Calculated properties

Zr3GeO8 (I-42m, no. 121) by DFT-r2SCAN (remark: signs depend on the cell's orientation) → electronic contribution to the Pockels coefficient r41 -0.69 pm/V, electronic contribution to the Pockels coefficient r63 -0.64 pm/V